Computed values

Task: estimate the DFT-r2SCAN result for an O atom (bonded to 1 In, 1 Ga and 1 Zn; 3.97 Å from the defect) at interstitial H (charge -1; as H on metal; nearest metals In at 1.8 Å, In at 2.0 Å, Ga at 2.7 Å, Zn at 2.7 Å and Zn at 3.0 Å) in amorphous InGaZnO4 (remark: such values missed their lab check; a learned potential made the glass; usually not the lowest form at this charge; includes a lasting rearrangement of the glass).
Answer: oxygen-17 quadrupolar coupling C_Q 4.30 MHz and η (EFG) 0.32